Calculated properties

Crystal	System	Method	Remark	Result
a-Al2O3 with 7.2 F atoms/nm²	etch step HCl(g) → Cl (on 1 Al) + H (on 1 O), with the surface's O-Al and O-Al parted (HCl splitting its H-Cl bond, starting over Al and O), supercell cross-section 1.11 nm²	r2SCAN+rVV10	one patch of a glass that a learned potential made; the surface is metastable, as it has a lower form; charges from the smooth valence density	sum of the Bader charges of the atoms from the gas phase at the TS -0.07 e
bare (110)-oriented In0.5Ga0.5As substrate	etch step *GaBr2 + HBr(g) → *GaBr2-Br + H (on 1 As), where Br is shared with In (HBr splitting its H-Br bond; once the site has reacted with 2 HBr), supercell cross-section 1.46 nm²	r2SCAN+rVV10	the alloy is an ordered stand-in; charges from the smooth valence density	combined Bader charge of the atoms originally in the gas phase, with the products still adsorbed -0.72 e